First-principles data

gaseous SnHI, name: hydridoiodotin / PBE0-D3(BJ)//ωB97X-D3(BJ) (remark: not checked against measurements; probably a little low, as the bonds to iodine come out too short) / vertical electron affinity 1.43 eV / anion vertical detachment energy 1.62 eV